Calculated properties

compound	space group	case	functional	remark	result
orthorhombic silicon carbodiimide nitride (Si2CN4)	#41	Br-for-N substitution, Wyckoff 8b site, 1-fold coordinated by C, mean neighbour distance 1.21 Å	r2SCAN with HSE06 band edges	such peaks were too low in GaN	Eem (radiative e⁻ capture, initial charge +2) 2.01 eV
GaAlSb2	P-4m2	interstitial Mo, an ordered alloy	r2SCAN+rVV10 with HSE06 band edges	a lower state may be missing; such peaks were too low in GaN	Eem (radiative e⁻ capture, initial charge +1) 0.52 eV
cubic ordered Ga0.75Al0.25P	#215	Re-for-Al substitution, alloy with an ordered atomic arrangement	r2SCAN with HSE06 band edges	such peaks were too low in GaN	Eem (radiative e⁻ capture, initial charge +1) 1.63 eV
tetragonal zirconium orthosilicate (ZrSiO4)	#141	In-for-Si substitution	r2SCAN with HSE06 band edges	such peaks were too low in GaN; this method missed its lab check on levels	Eem (radiative e⁻ capture, initial charge 0) 4.47 eV
cubic ordered AlSb0.75As0.25	#215	Ni-for-Al substitution, alloy with an ordered atomic arrangement	r2SCAN+rVV10 with HSE06 band edges	such peaks were too low in GaN; this method missed its lab check on levels	Eem (radiative e⁻ capture, initial charge 0) 0.96 eV